First-principles data

With DFT (PBEsol), we obtain for MnCo2Al3 (space group P4/mmm) an elastic tensor component C13 of 131.8 GPa, an elastic tensor component C33 of 223.5 GPa, an elastic tensor component C44 of 150.2 GPa, a maximum spin magnetic moment on a single atom of 1.965 Bohr magnetons, a Voigt-Reuss-Hill Poisson ratio ν_VRH of 0.243 and an isotropic aggregate VP of 7.278 km/s. With DFT (PBEsol), we obtain for Ir substituting for Sr (9-fold site) in Ruddlesden–Popper Sr3Ti2O7 (space group I4/mmm) (1 in 12) a net μ_spin per cell of 1 Bohr magnetons and a maximum spin magnetic moment on a single atom of 0.484 Bohr magnetons. With r2SCAN meta-GGA, we obtain for a neutral Tl-on-Cs antisite in Cs2TlMnCl6 (space group Fm-3m) (40-atom cell) a density of states N(E) averaged over approximately EF ± 0.4 eV of 0.165 states/eV per atom, a spin polarization around the Fermi energy of 95.81 %, a net μ_spin per cell of 16 Bohr magnetons and a maximum spin magnetic moment on a single atom of 4.049 Bohr magnetons. Calculations on neutral Mn on the Fe site (Mn_Fe) in MnFeB2 (space group Amm2) (24-atom host supercell) with r2SCAN+rVV10 yield a density of states N(E) averaged over approximately EF ± 0.4 eV of 0.347 states/eV per atom, a spin polarization around the Fermi energy of -7.69 %, a net μ_spin per cell of 26.37 Bohr magnetons and a maximum spin magnetic moment on a single atom of 2.571 Bohr magnetons. Calculations on the (11-20) surface of In4AlN3P2 (space group R3m) (7.3 Å film) with PET-OMat-S (machine-learned potential) yield a surface formation energy of 0.35 J/m^2. Calculations on Fe4Pt2Pd5Ni5 (space group Cm) with DFT (PBEsol) yield a cell parameter a of 10.42 Å, a lattice parameter b of 7.485 Å, a length of lattice vector c of 5.223 Å and a β (conventional cell) of 91.95 degrees. With SevenNet-0 (machine-learned potential), we obtain for a (111)-oriented Rb2ZrBr6 surface (space group Fm-3m) (slab thickness = 12.3 Å) a surface formation energy of 0.02 J/m^2. Calculations on Ca2Rh2Sb (space group C2/c) with r2SCAN meta-GGA yield an average volume per atom of 21.9 A^3/atom.